crystal & space group & functional & remark & net magnetic moment μ [μB/atom] \\
\hline
Pt$_3$MoS$_8$ & C2/m & rVV10 & not the ground state & 0.2 \\